DFT results

formula & space group & case & method & remark & result \\
\hline
MoW$_{3}$S$_{7}$Se & #6 & Cl incorporated on the S sublattice (ClS) (site 6 of 7), 1 in 28 & r2SCAN+SOC & doubtful: it includes the strain energy of another functional's geometry & energy of substitution 1.63 eV \\
CaRh2B2 & Fddd & (010) surface, 4.6 Å film & MACE-MPA-0 (machine-learned potential) & - & surface energy 1.52 J/m² \\
CoIrZr$_{2}$ & #123 & - & DFT-r2SCAN & not the ground state & a 4.586 Å; lattice parameter c 3.297 Å \\
VIn$_{2}$O$_{5}$(001) slab & #63 & 15.4 Å film & r2SCAN+D3(BJ)-ATM & - & surface energy 0.92 J/m² \\
Ir12CoNi2 & I4/m & - & DFT-r2SCAN & - & total magnetic moment per atom 0.32 Bohr magnetons per atom \\
Sn$_{2}$TiZrS$_{4}$Se$_{4}$ & #2 & - & PET-OMAD-S (machine-learned potential) & doubtful: it includes the strain energy of another functional's geometry & formation energy from the elements -0.82 eV/atom \\
Ga$_{2}$GeS & #122 & - & DFT-HSE06 & doubtful & hole effective mass m$_{h}$* harmonically averaged over directions 0.312 m0 \\
Fr$_{2}$HCl & #166 & neutral interstitial Fr ($\mathrm{Fr_{i}}$), 28-atom cell & r2SCAN+D3(BJ)-ATM & doubtful: the moment doesn't fit the electron count, so bands are partly filled on this k-mesh & net μ$_{spin}$ per cell 0.746 μ_B; maximum spin magnetic moment on a single atom 0.014 μ_B \\
HfTa3WC5 & I4mm & (110) surface, 6.7 Å film & DFT-r2SCAN & - & density of states N(E) averaged over approximately E$_{F}$ ± 0.2 eV 0.332 states/eV per atom \\
MnRbAs & #129 & neutral As vacancy (VAs), 24-atom cell & DFT-r2SCAN & doubtful: this method may have relaxed the cell to another structure than the given one & density of states N(E) averaged over approximately E$_{F}$ ± 0.4 eV 0.310 states/eV per atom; spin polarisation of the electronic states near the Fermi level -7.13 %; net μ$_{spin}$ per cell 0.756 μ_B; maximum spin magnetic moment on a single atom 4.046 μ_B \\
thallium cobalt trichloride(10-10) slab & #194 & 11.7 Å film & DFT-r2SCAN & doubtful: the run may have ended in a false, metastable or unconverged electronic or spin state & ionisation energy 5.44 eV \\
HgCd$_{2}$S$_{2}$Se & #44 & - & Stillinger-Weber (force field) & without LO-TO splitting & top zone-centre optical mode 372 cm⁻¹ \\